First-principles data

r2SCAN meta-GGA gives a platinum-for-copper substitution (Pt(Cu)) in 2H-ScCuO2 (#194) (1/8 substitution) a unit-cell parameter a of 3.207 Å, a c-axis lattice parameter of 11.47 Å, an average distance from the impurity site to the 2 nearest atoms of 1.989 Å and an atomic volume change ΔΩ/Ω_0 of 0.460 %. DFT-LDA predicts that InGa6As7 (#146) has a calculated E_LUMO − E_HOMO of 0.131 eV. r2SCAN meta-GGA predicts that a neutral missing rhodium atom (v(Rh)) (4-fold site) in Sc2Rh5AlB2 (#127) (pure-element reservoirs, 40-atom supercell) has an E_form of 2.77 eV. GGA-PBEsol predicts that ZrNb2Mo2 (#63) has a calculated electronic band gap of 0.00 eV. r2SCAN meta-GGA predicts that a neutral La vacancy in LaRu2GeN (Cmcm) (30-atom cell) has an average outward displacement of the defect's nearest neighbors of 0.093 Å and a maximum host-atom displacement Δr_max of 0.187 Å. MACE-MPA-0 (machine-learned potential) predicts that Ti6CN2O3 (#12) has a heat of formation of -2.11 eV/atom. DFT-LDA gives a neutral missing oxygen atom (v(O)) in PbO (#87) (supercell of 24 atoms, under lead-rich conditions) (remark: doubtful: it includes the strain energy of another functional's geometry) an E_form of 1.07 eV. PET-OMat-S (machine-learned potential) gives K substituting for Ca in CaScAuSe3 (P21/m) (1 in 4) a ΔE_sub of 1.76 eV. PET-OMat-S (machine-learned potential) predicts that LaNi2In (#194) has a shear modulus (VRH average) of 27.26 GPa, a VRH Young's modulus of 72.26 GPa, a C11 of 130.5 GPa, a C12 of 78.42 GPa, a C13 of 39.90 GPa and a C33 of 80.65 GPa. DFT-LDA predicts that PtAuPdCu3 (I4/mmm) (remark: doubtful: it includes the strain energy of another functional's geometry) has a heat of formation of -0.06 eV/atom. r²SCAN+D3(BJ) predicts that a 2D form of Hf2TiTe6 (#12) (1 layer thick) has a WF of 4.87 eV. GGA-PBEsol predicts that a neutral mercury antisite on the tellurium site (Hg(Te)) in CdHg2SeTe2 (#119) (pure-element reservoirs, 30-atom supercell) has an E_form of 1.64 eV. PET-OMat-S (machine-learned potential) gives CoMn2S4 (#12) (remark: not the ground state) a bulk modulus K of 92 GPa. GGA-PBEsol predicts that a (110)-oriented MoNiAu2 surface (#99) (5.8 Å slab) has a density of states N(E) averaged over approximately E_F ± 0.2 eV of 1.000 states/eV per atom. r2SCAN meta-GGA predicts that Si substituting for Al (next to 12 Al) in CuAl4 (I4/mmm) (1 in 20) has a density of states N(E) averaged over approximately E_F ± 0.4 eV of 0.308 states/eV per atom. HSE06 hybrid DFT predicts that Pt8PdCu2 (C2/m) (remark: doubtful: it includes the strain energy of another functional's geometry) has a heat of formation of -0.11 eV/atom.